The band of the antisymmetric B-H stretch of BH2 bonded to two Si (one mode per cell) at the reacting site after the step BH3(g) + H* → BH2* + H2(g) (at a surface Si atom) on H:Si(001)-2×1 (2.4 nm² surface cell) was studied in r2SCAN+rVV10 (remark: the product may have lower forms), where its ν̃_harm equals 2541 1/cm, its anharmonic wavenumber estimated from a Morse potential equals 2437 1/cm and its harmonic frequency with H replaced by D equals 1897 1/cm.